Calculated properties

compound & symmetry & system & functional & result \\
\hline
stannite-type Cu2HgSnTe4 (112) & - & - & DFT (r2SCAN) & surface energy σ 0.3 J/m² \\
GaSi4As & P2_12_12_1 & - & r2SCANh & volume 22 Å³ per atom \\
LiSc2O3 & P63/mmc & - & DFT (r2SCAN) & ρ_calc 3.78 g/cm^3; formation energy ΔEcp relative to the most competing phases 159 meV/atom; E_coh 6.10 eV per atom; Fermi-level density of states 0.19 per eV per atom \\
Cs2CdSn & Cmcm & - & r2SCAN+rVV10 & ρ_calc 4.59 g/cm^3; formation energy ΔEcp relative to the most competing phases -59 meV/atom; E_coh 1.90 eV per atom \\
MgRhB4 & Cmmm & - & DFT-LDA & volume 9 Å³ per atom \\
ScRhO3 & R3c & temperature: 300, grain: 20 & DFT (r2SCAN) & lattice thermal conductivity along the most conductive direction at 300 K (BTE, r2SCAN) 29.61 W/(m·K); average LTC at 300 K excluding isotope scattering, from r2SCAN Boltzmann transport calculations 25.16 W/(m·K); four-phonon scattering fraction for heat-carrying modes at 300 K from the Boltzmann transport equation with r2SCAN 2.6 %; Λ50 at 300 K (phonon BTE, r2SCAN) 65.1 nm; lattice thermal conductivity along the a axis at 300 K from the Boltzmann transport equation with r2SCAN 22.92 W/(m·K); r2SCAN lattice thermal conductivity κL in the b direction at 300 K from the phonon Boltzmann equation 22.92 W/(m·K) \\
Ca4NdO5 & I4/m & - & DFT (r2SCAN) & B0 122 GPa \\
NpMn2 & Fd-3m & - & DFT (r2SCAN) & shear modulus μ 42 GPa; Young's modulus E 103 GPa \\
PdAl2Te4 & I4/m & - & HSE06+D3 & calculated band gap 1.6 eV \\
ordered Mg0.4Cd0.2Zn0.4Se & Imm2 & - & r2SCAN+rVV10 & volume 25 Å³ per atom \\
Sr2C3 & I-43d & - & DFT (r2SCAN) & B0 59 GPa \\
AlSiP & P3m1 & - & r2SCAN+rVV10 & shear modulus μ 55 GPa; Young's modulus E 139 GPa \\
Ge4NbWN8 & Pmma & - & r2SCAN, for the best-conducting or the mean polarisation & first plasmon energy Ep (best-conducting or mean polarisation) 0.91 eV \\
In2Te & P-3m1 & spin-orbit: if heavy & Eliashberg theory (on r2SCAN's linear response, with PBEsol's spin-orbit correction) & isotropic Migdal–Eliashberg critical temperature 1.0 K; anisotropic Eliashberg Tc with the r2SCAN functional (incl. SOC correction, if any) 1.0 K; electron-phonon coupling parameter λel-ph 0.57; logarithmic moment ω_log of the Eliashberg spectral function at the r2SCAN level, after any spin-orbit correction 7.1 meV; Sommerfeld constant from r2SCAN with any spin-orbit coupling correction included 3.23 mJ/(mol K²); clean-limit λL (r2SCAN, SOC-corrected where applicable) 56 nm \\
RbSrAsO3 & P213 & - & DFT (PBEsol) & shear modulus μ 12 GPa; Young's modulus E 33 GPa \\
PdPtS2 & Pmmm & temperature: 300 & Boltzmann equation in r2SCAN & average lattice thermal conductivity at 300 K (r2SCAN) 52.8 W/(m·K); r2SCAN BTE phonon thermal conductivity κph in the direction of poorest heat conduction at 300 K 43.58 W/(m·K); κL anisotropy (max/min) at 300 K from the r²SCAN phonon BTE 1.64; ⟨Γ/ω⟩ (phonon BTE, r2SCAN, 300 K) 0.30 %; fraction of the phonon thermal conductivity carried by interband tunneling at 300 K (r2SCAN BTE) 0.00 % \\